crystal & system & theory & remark & segregation energy from the same sort of site in bulk TiSi$_{2}$ (negative if bound) at the most stable site [eV] \\
\hline
Ru on Si sites of the (113) twin boundary in the C54 polymorph of TiSi$_{2}$ & 1.4 solutes/nm², a < b < c setting & RPBE & not checked against measurements & -2.25 \\